Simulation summary

| compound | space group | case | theory | result |
|---|---|---|---|---|
| Ba8Sb4OH2 | I4/mmm | neutral Va_Ba (next to 4 H), 30-atom simulation cell, with respect to the elemental phases | SevenNet-0 (machine-learned potential) | formation energy E_f 1.75 eV |
| Sc2NbB6 | P6/mmm | neutral Nb_Sc, 27-atom simulation cell, with respect to the elemental phases | PET-MAD-S 1.6 (machine-learned potential) | formation energy E_f 0.37 eV |
| TiRu3Al2 | P4/mmm | - | SCAN | N(E) within ~0.4 eV of EF 0.598 states/eV per atom |
| Ag2Au2AsP3O8 | Pm | - | r2SCAN+D3(BJ) | mean separation ⟨d⟩ between phosphorus and its 3 closest neighbors 1.629 Å; mean separation ⟨d⟩ between arsenic and its 3 closest neighbors 1.764 Å |